Calculated properties

| crystal | space group | system | theory | remark | result |
|---|---|---|---|---|---|
| MgSn3Te4 | R3m | - | r2SCAN+rVV10 | - | shear modulus 16 GPa; Young's modulus 43 GPa |
| cubic titanium nickel silicide TiNiSi | F-43m, no. 216 | temperature: 300, bands: hse06, carriers: holes, doping: 19 | perturbation theory (r2SCAN) | - | electronic permittivity, as AMSET was given it 19.3 |
| orthorhombic lead hafnium oxide PbHfO3 | Pbam, no. 55 | - | DFT (r2SCAN) | - | shear modulus 79 GPa; Young's modulus 198 GPa |
| trigonal rubidium cobalt platinum telluride Rb2Co2PtTe6 (0001) | P-31m, no. 162 | non-spin-polarized | DFT (r2SCAN) | may be polar | surface energy 0.6 J/m² |